amorphous SiO2 with 4.1 OH per nm², Cl atom (in Cl3Nb; bonded to Nb; accepting an H bond from O; Cl-Nb 2.34 Å; one of 2 alike) of the adsorbed product of the step O-H* + O-NbCl4* → (O)2NbCl3* + HCl (earlier: NbCl5 binds at O-H and loses Cl as HCl), coverage 0.69 per nm²; r²SCAN ΔSCF on r²SCAN+rVV10 geometries (remark: not checked against measurements; one small patch, and a learned potential made the glass; the surface is metastable, as it has a lower form; the product may have lower forms); Cl 2p3/2 core-level shift vs. the mean of the 5 Cl atoms bonded to Nb in gas-phase NbCl5 -0.53 eV; ΔEIS(Cl 2p3/2) relative to Cl bonded to Nb in gaseous NbCl5, averaged over 5 such Cl atoms -0.11 eV; ΔEFS(Cl 2p3/2) relative to the mean over 5 Cl atoms bonded to Nb in gaseous NbCl5 -0.42 eV